First-principles data

According to r2SCAN, ZrSnO4 in P2/c has an energy of formation of -2.77 eV per atom. At the r2SCAN level, the NaAlSi₂C₃ (112) surface in P4₂/mmc shows a surface energy of 1.08 J/m². According to r2SCAN, Y7In3N2 in Cmmm has an elongation of the equilibrium shape of 1.09, a flatness of the equilibrium shape of 1.6, a share of the equilibrium shape on its main form of face of 43 %, a mean surface energy of the equilibrium shape of 0.98 J/m², a formation energy of a 5 nm particle of -0.847 eV per atom and a sphericity of the equilibrium shape of 0.85. According to HSE06, CdBeS2 in Pna21 has a calculated band gap of 3.64 eV. At the r2SCAN level, the Tm₂Rh₃Ge (011̄2) surface in R3̄m shows a surface energy of 1.67 J/m². According to r2SCAN, YRhO₃ in Cmcm has a shear modulus of 98 GPa and a Young's modulus of 256 GPa. At the r2SCANh level, Zn₁₆Sn₈Si₈BiP₃₁ in P1 shows an energy of formation of -0.32 eV per atom. According to r2SCAN+rVV10, rock-salt CsBr in Fm3̄m has a volume of 47.1 Å³ per atom. According to r2SCAN, Sc8ON7 in Fm-3m has a density of 4.35 g/cm³, a cohesive energy of 6.65 eV/atom and a states at Fermi level of 0.116 per eV per atom. At the r2SCAN level, Y₃O in R3̄c shows a volume of 23.3 Å³ per atom. At the r2SCAN level, Ba₂PbTiO₆ in Fm3̄m shows a density of 7.35 g/cm³, an energy above competing phases of 5 meV/atom and a cohesive energy of 5.52 eV/atom. At the r2SCAN level, TaW4C5 in Amm2 shows an energy of formation of -0.18 eV per atom. At the r2SCAN level, YMg₂Au in Cmcm shows a bulk modulus of 65 GPa. At the r2SCAN level, PtTi₉O₂₀ in I4̄ shows a density of 4.55 g/cm³, an energy above competing phases of 37 meV/atom and a cohesive energy of 6.51 eV/atom. According to r2SCAN, KNaBa₄C₁₂H₇ in P3m1 has a density of 3.40 g/cm³, an energy above competing phases of 21 meV/atom, a cohesive energy of 5.00 eV/atom and a states at Fermi level of 0.12 per eV per atom. According to r2SCAN+U, Na₅Ca₄V₄O₁₇ in I4̄ has a bulk modulus of 68 GPa. At the r2SCAN level, PdThSe₂ in P2₁/c shows a bulk modulus of 81 GPa. At the HSE06 level, NiGa₂Se₄ in P3̄m1 shows a calculated least direct gap of 1.69 eV. At the r2SCAN level, Bi₂(SO₃)(SO₄)₂ in Cc shows a density of 4.80 g/cm³, an energy above competing phases of 35 meV/atom and a cohesive energy of 4.20 eV/atom. According to r2SCAN+rVV10, ordered WTe₁.₅Se₀.₅ in P6₃/mmc (elements: metals) has an energy of the cheapest swap of two unlike atoms of 6.28 eV. At the r2SCAN level, Hf₂S₃ in C2/m shows a bulk modulus of 91 GPa. At the HSE06 level, RaGe in P2₁2₁2₁ shows a calculated band gap of 0.18 eV. According to r2SCAN+U+rVV10, W₅Re₂O₂₂ in C2 has an energy of formation of -2.01 eV per atom. According to r2SCAN+rVV10, the AlSi₂C₂N (100) surface in Cmc2₁ has a surface energy of 2.56 J/m². At the r2SCAN+rVV10 level, Cu9Mg2GaSn4Te16 in P-42m shows a bulk modulus of 52 GPa. At the r2SCAN+rVV10 level, the ordered Ba₀.₂₅Sr₀.₇₅Te₀.₅Se₀.₅ (001) surface in P4/nmm shows an ionization potential of 3.81 eV. At the r2SCAN+rVV10 level, CdSe in P3₁21 shows an energy of formation of -0.67 eV per atom. In the lab, CdSe (α, P63mc) shows a formation enthalpy of -142 kJ/mol (298.15 K, third-law evaluation of vapour pressures, Knudsen torsion effusion). According to r2SCAN, CsIr₄Al₂Ge₂ in P4/mmm has a volume of 19.6 Å³ per atom. According to the study of doping limits (r2SCAN+rVV10, against HSE06's band edges), NaYMgGe2Se6 in P312 has a p-type doping limit above the valence-band top of 1.13 eV. At the PBEsol level, the La₃Mg₃Ni₂Ga (112̄0) surface in P6̄2m (spin polarization neglected) shows a surface energy of 1.01 J/m². At the r2SCAN level, KTl₃Zn₂B₄O₁₀ in P1 shows an energy of formation of -1.97 eV per atom. According to r2SCAN, ZrNi₂Si₂ in I4/mmm has a mean energy of a set of vacancies of 1.80 eV.